Simulation summary

Q: What does G₀W₀@r2SCAN give for geikielite (magnesium titanate) (space group R-3)?
A: The calculated G₀W₀ gap is 5.94 eV.
Measurements on it find a band gap of 3.7 eV (298 K).

Q: What does G₀W₀@r2SCAN give for BaAlO(BO3) (space group C2/c)?
A: The calculated G₀W₀ gap is 7.67 eV.

Q: What does G₀W₀@r2SCAN give for NeArAs4O6 (space group Cm)?
A: The calculated G₀W₀ gap is 6.59 eV.

Q: What does G₀W₀@r2SCAN give for GeAsSe (space group Pnna)?
A: The calculated G₀W₀ gap is 2.55 eV.

Q: What does G₀W₀@r2SCAN give for SnGe2S6 (space group Ccce)?
A: The calculated G₀W₀ gap is 2.36 eV.

Q: What does G₀W₀@r2SCAN give for thallium magnesium gallium sulfide (TlMgGaS4) (space group I-4)?
A: The calculated G₀W₀ gap is 3.10 eV.

Task: estimate the G₀W₀@r2SCAN result for macedonite (lead titanate).
Answer: calculated G₀W₀ gap 3.33 eV

Task: estimate the G₀W₀@r2SCAN result for gallium titanium vanadium oxide (GaTi4VO12) (space group Cmm2).
Answer: calculated G₀W₀ gap 2.34 eV

Task: estimate the G₀W₀@r2SCAN result for 2H-lead iodide (space group P-3m1).
Answer: calculated G₀W₀ gap 3.49 eV
When it is measured, the band gap is 2.52 eV (bulk crystal).

Task: estimate the G₀W₀@r2SCAN result for beta-lithium gallate.
Answer: calculated G₀W₀ gap 6.23 eV
Measurements on it find a band gap of 5.2 eV.

Task: estimate the G₀W₀@r2SCAN result for Bi2MgTiO6 (bismuth magnesium titanate) (space group I4mm).
Answer: calculated G₀W₀ gap 2.68 eV

Q: What does G₀W₀@r2SCAN give for PbZr3Si4O16 (space group C222)?
A: The calculated G₀W₀ gap is 4.54 eV.